With r²SCAN, we obtain for a neutral Cs vacancy in Cs2SrMgBi2 (P-4m2) (24-atom cell) an average nearest-neighbor outward relaxation at the defect site of -0.041 angstrom and a largest displacement of a host atom of 0.146 angstrom.